Calculated properties

MgZn2SSe2 (I-4m2), (100) slab, 6.0 Å thick | LDA | electron affinity 4.02 eV
NiO2 (P6_3mc), 2D form, layer count 1 | r2SCAN+rVV10 | electron affinity 6.92 eV
Pb4SnS4Se (Cm), (010) surface, 6.3 Å film | PBEsol | electron affinity 3.89 eV
Fr2PdBr6 (Fm-3m), (111) slab, 18.6 Å thick | PBEsol | electron affinity 5.18 eV
TiCoGe (Pnma), (100) surface, 6.1 Å film | HSE06 (remark: doubtful) | electron affinity 3.12 eV
CdSbI (P2_1/m), 2D form, 2 monolayers | HISS+SOC | electron affinity 4.72 eV
Ag5F3Br2 (C2/m), (100) slab, 15.4 Å thick | r2SCAN | electron affinity 5.29 eV
Cs3ClBr2 (P-3m1), (10-10) slab, 13.0 Å thick | r2SCAN | electron affinity 1.26 eV
YMoN3 (P2_1/m), (010) slab, 5.4 Å thick | HSE06 | electron affinity 2.58 eV
GeSi5 (R32), (10-11) slab, d_slab = 11.1 Å, hydrogen termination | TASK | electron affinity 2.99 eV
CuPtBiS3 (P2_12_12_1), (001) slab, 12.5 Å thick | r2SCAN+D3(BJ)-ATM+SOC | electron affinity 4.32 eV
CaGe2As2 (R-3m), sheet, 1 layer | HSE06 | electron affinity 3.48 eV
Rb2AgRhCl6 (Fm-3m), (110) slab, 7.0 Å thick | MS-B86bl | electron affinity 4.89 eV
Fr5AuBr4 (I4/mmm), (100) slab, 10.3 Å thick | HSE06 | electron affinity 1.51 eV
Li4OBr2 (I4/mmm), (100) slab, 5.8 Å thick | PBEsol | electron affinity 1.95 eV
In2AlSb3 (Imm2), (010) slab, 6.8 Å thick | r2SCAN | electron affinity 4.40 eV